{"compound": "surface reaction CH₂CH₂C(O)CHCCCH_ads → CH₂CH₂CO_ads + CHCCCH_ads over Ir(100)", "method": "r²SCAN+rVV10//rev-vdW-DF2", "remark": "the same calculation in rev-vdW-DF2 missed its lab check; close to its periodic image, so may depend on the cell's size; the barrier may be too low, as DFT didn't follow the whole path", "activation barrier relative to the adsorbed reactant [eV]": 0.69}
{"compound": "step CHCHCH* → C₂H₂* + CH* on the (001) surface of η2-CuAl (b < c < a) with Al/Cu termination", "method": "optB88-vdW//rev-vdW-DF2", "remark": "the same calculation in rev-vdW-DF2 missed its lab check; the surface itself rearranges", "activation barrier relative to the adsorbed reactant [eV]": 2.14}
{"compound": "reaction Al(N(CH3)2)Cl* → Al(N(CH3)2)* + Cl* on Al/Cu-terminated θ-CuAl2(101)", "method": "optB88-vdW//rev-vdW-DF2", "remark": "the same calculation in rev-vdW-DF2 missed its lab check", "activation barrier relative to the adsorbed reactant [eV]": 0.78}
{"compound": "reaction Ru(C6H6)(tmm)* → Ru(tmm)* + C6H6* on Ru(0001) precovered with 7.5 CO per nm²", "system": "1.59 nm² cell, tmm: trimethylenemethane", "method": "rev-vdW-DF2", "remark": "this method missed its lab check on clean surfaces' barriers; DFT didn't follow the whole path", "activation barrier relative to the adsorbed reactant [eV]": 1.04}
{"compound": "CH₃CH₂I* dissociation to C₂H₅* and I* on the Mo(110) surface at a Cp precoverage of 2.3 nm⁻²", "system": "surface cell area 1.75 nm²", "method": "r²SCAN+rVV10//rev-vdW-DF2", "remark": "the same calculation in rev-vdW-DF2 missed its lab check on clean surfaces' barriers", "activation barrier relative to the adsorbed reactant [eV]": 0.27, "reverse activation energy relative to the separately adsorbed products [eV]": 2.66}
{"compound": "the reaction cyclo[CH(SiH2)CHCHCHCH]* → (Cp)* + SiH2* on Co/Si-terminated CoSi2(110)", "method": "optB88-vdW//rev-vdW-DF2", "remark": "the same calculation in rev-vdW-DF2 missed its lab check", "activation barrier relative to the adsorbed reactant [eV]": 0.75}
{"compound": "reaction Ni(tmeda)Cl2* → Ni(CH3N(CH3)CH2CHN(CH3)CH3)Cl2* + H* on Al/Ni-terminated NiAl(110) precovered with 21.9 Ni per nm²", "system": "1.64 nm² cell, tmeda: tetramethylethylenediamine", "method": "r²SCAN+rVV10//rev-vdW-DF2", "remark": "the same calculation in rev-vdW-DF2 missed its lab check on clean surfaces' barriers; may include the slab's own magnetism; the program warned about an electronic state; an adsorbed state may be short-lived; the barrier may be too low, as DFT didn't follow the whole path; may be bound too weakly, as this method favours another spin", "activation barrier relative to the adsorbed reactant [eV]": 1.20}
{"compound": "reaction Zr(CH3O)(MeCp)2(CH3)* → Zr(MeCp)2(CH3)* + CH3O* on Al-terminated D023-ZrAl3(110)", "method": "RPBE//rev-vdW-DF2", "remark": "the barrier may be too low, as DFT didn't follow the whole path; the reactant is unbound in this method, so this means little", "activation barrier relative to the adsorbed reactant [eV]": 0.73}
{"compound": "reaction SiH₃N(CH₃)₂* → SiH₂N(CH₃)₂* + H* on Si-terminated MnP-type RhSi(011) (axes b < a < c) precovered with 10.1 F per nm²", "system": "surface cell area 1.58 nm²", "method": "rev-vdW-DF2", "remark": "this method missed its lab check on clean surfaces' barriers; the surface itself rearranges; the layer rearranges into a lower form than its reference; it may split as it lands; the layer has a lower arrangement that the search missed; counts from the reactant's rearranged layer; may include a further rebuilding of the surface", "activation barrier relative to the adsorbed reactant [eV]": 0.17}
{"compound": "reaction SiH₂Cl₂* → SiH₂Cl* + Cl* on Ni/Si-terminated NiSi(111) precovered with 1.9 (EtCp) per nm²", "system": "surface cell area 1.54 nm²", "method": "optB88-vdW//rev-vdW-DF2", "remark": "the same calculation in rev-vdW-DF2 missed its lab check on clean surfaces' barriers; an adsorbed state may be short-lived; only an estimate, as no saddle converged", "activation barrier relative to the adsorbed reactant [eV]": 0.24}
{"compound": "reaction Rh(EtCp)(cod)* → Rh(cod)* + (EtCp)* on Rh(211)", "system": "cod: 1,5-cyclooctadiene", "method": "r²SCAN+rVV10//rev-vdW-DF2", "remark": "the same calculation in rev-vdW-DF2 missed its lab check; an adsorbate's ring lies on the surface, and has nearly left its metal; the barrier may be far too high, as the path may not begin at the reactant's lowest pose; the slab's lower magnetic state isn't used", "activation barrier relative to the adsorbed reactant [eV]": 0.51}
{"compound": "reaction Co(iPr-amd)2* → Co(CH3CH(CH2)NC(CH3)NCH(CH3)CH3)(iPr-amd)* + H* on Co/Si-terminated CoSi(100) precovered with 2.6 CH3 per nm²", "system": "1.56 nm² cell, iPr-amd: N,N'-diisopropylacetamidinate", "method": "RPBE//rev-vdW-DF2", "remark": "a bond is so stretched that an adsorbate may be little more than its pieces; may be bound too weakly, as this method favours another spin; the reactant is unbound in this method, so this means little", "activation barrier relative to the adsorbed reactant [eV]": 1.16}
{"compound": "formation of AlCl* and N(CH₃)₂* from Al(N(CH₃)₂)Cl* on the Ni₂Al₃(101̄1) surface terminated by aluminum", "method": "r²SCAN+rVV10//rev-vdW-DF2", "remark": "the same calculation in rev-vdW-DF2 missed its lab check", "activation barrier relative to the adsorbed reactant [eV]": 0.92}
{"compound": "the reaction AlH(CH3)2* → AlH(CH3)* + CH3* on Al-terminated RuAl(100) precovered with 22.3 Ru per nm²", "system": "1.07 nm² cell", "method": "RPBE//rev-vdW-DF2", "remark": "a bond is so stretched that an adsorbate may be little more than its pieces; the program warned about an electronic state; an adsorbed state may be short-lived; it may split as it lands; the layer has a lower arrangement that the search missed; the layer is metastable; further bonds break past the saddle", "activation barrier relative to the adsorbed reactant [eV]": 0.11}
{"compound": "the reaction cyclo[CH(SiCl)CHCHCHCH]* → (Cp)* + SiCl* on Mo/Si-terminated tetragonal MoSi2(110)", "method": "r²SCAN+rVV10//rev-vdW-DF2", "remark": "the same calculation in rev-vdW-DF2 missed its lab check", "activation barrier relative to the adsorbed reactant [eV]": 0.92}